Compound, Space group, Theory, Result
Al6GaInN8, "P3m1, trigonal", GW (G0W0@r²SCAN), computed energy band gap 2.58 eV
Zr3PdAl3Si2, P-62m, DFT-LDA, heat of formation -0.81 eV per atom